Q: What does r²SCAN+rVV10 give for a surface In atom (bonded to 5 O, and to F of the adsorbate; 0.8 Å below the adsorbate-free surface's top heavy atom; one of 2 alike) beside reacted HF (split into F (on In) and H (on O)) on bare bixbyite In2O3(111) (coverage 0.56 per nm²) (remark: other products may be lower)?
A: The shortest In–O bond is 2.11 Å, the maximum In–O bond length is 2.30 Å and the d(In–F_ads) is 2.22 Å.

Q: What does r²SCAN+rVV10 give for a surface In atom (bonded to 5 O, and to O of the adsorbate; 1.2 Å below the adsorbate-free surface's top heavy atom) beside the adsorbed product of the step O-Sn(OMe)3* + H2O → O-Sn(OH)(OMe)2* + MeOH (earlier: Sn(OMe)4 monomer binds at O-H and loses OMe as MeOH) on amorphous InGaZnO$_4$ surface at a coverage of 6.9 OH per nm² (coverage 0.86 × 10¹⁴ cm⁻²) (remark: one small patch, and a learned potential made the glass; the surface is metastable, as it has a lower form; the product may have lower forms)?
A: The shortest In–O bond is 2.05 Å, the maximum In–O bond length is 2.24 Å and the d(In–O_ads) is 2.24 Å.